r²SCAN with HSE06's opening gives amorphous SiO2/largely crystalline HfO2 with a mixed oxide layer of 50% Ba and 50% In at 3.6×10¹⁴ cations/cm² (remark: a learned potential made the glass; this method failed its lab check) a calculated slab gap of 4.484 eV. r²SCAN with HSE06's opening gives a-SiO2/largely crystalline HfO2 with an oxide layer holding 10.9×10¹⁴ Li cations per cm² (remark: a learned potential made the glass; this method failed its lab check) a calculated slab gap of 4.949 eV. r²SCAN with HSE06's opening gives amorphous SiO2/largely crystalline HfO2 with a mixed oxide layer of 75% Sr and 25% Al (remark: a learned potential made the glass) a calculated slab gap of 4.730 eV.